{"compound": "low-density amorphous InGaZnO4 (5.53 g/cm³)", "system": "O atom (bonded to 1 In, 1 Ga and 2 Zn; to 1 In and 2 Ga without the defect; 2.90 Å from the defect) at interstitial H (charge -1; as a hydroxyl; nearest metals Zn at 2.4 Å, Ga at 2.5 Å, In at 2.5 Å, In at 2.8 Å and Ga at 3.2 Å)", "method": "HSE06 on r2SCAN geometries", "remark": "such values missed their lab check; a learned potential made the glass; metals trap two of the electrons, and in HSE06 such forms are almost never as stable as charge +1; includes a lasting rearrangement of the glass; the sign means little, as η is near 1", "¹⁷O quadrupole coupling constant (C_Q) [MHz]": -2.33}